DFT results

PBEsol run on rhombohedral Fe₃PdCo₃ in #146 finished: formation energy from the elements = 0.07 eV/atom
PBEsol run on hexagonal SnFe₃ in #194, spins ferromagnetic finished: cell length a = 5.364 Å, lattice parameter c = 4.249 Å, crystallographic density Dx = 8.979 g cm⁻³, nearest-neighbor distance averaged over all atoms = 2.503 Å; vs measured: SnFe3 (hP8, P63/mmc): a = 5.46 Å
PET-MAD-S 1.6+D3(BJ) (machine-learned potential) run on 3R-gallium(II) selenide (remark: without LO-TO splitting) finished: maximum zone-center phonon frequency (no LO-TO splitting) = 305 cm^-1; vs measured: highest zone-centre phonon = 307.4 cm⁻¹ (γ, single crystal, 298 K, A1 mode, Raman scattering)
r2SCAN run on monoclinic ScLaBr₄Cl₂ in #6, -1.5% uniaxial strain along [001] (remark: doubtful: the cell may not be fully relaxed) finished: hole effective mass mh* harmonically averaged over directions = 2.168 m_0, energy relative to the unstrained structure = 0.890 meV/atom, stress along the uniaxial loading direction (positive for tension) = -0.172 GPa
r2SCAN run on delta-Ga₃Ni₅, +1% uniaxial strain along [001] finished: density of electronic states g(E) within roughly 0.2 eV on either side of the Fermi level = 0.471 states/eV per atom, energy relative to the unstrained structure = 0.571 meV/atom, stress along the uniaxial loading direction (positive for tension) = 1.523 GPa
PBE run on tetragonal ScH₂F in #123 finished: hole effective mass mh* harmonically averaged over directions = 0.655 m_0, modulus of rigidity (Hill average) = 27.30 GPa, Young's modulus (Voigt–Reuss–Hill average) = 70.54 GPa, elastic stiffness coefficient c11 = 121.0 GPa, elastic stiffness coefficient c12 = 4.09 GPa
revPBE run on cubic perovskite lead metastannate finished: electron effective mass = 0.27 m_0
MACE-MPA-0 (machine-learned potential) run on SrCaO2 in R-3m, +2.4% uniaxial strain along [0001], other dimensions held finished: energy relative to the unstrained structure = 5.033 meV/atom, stress along the uniaxial loading direction (positive for tension) = 4.202 GPa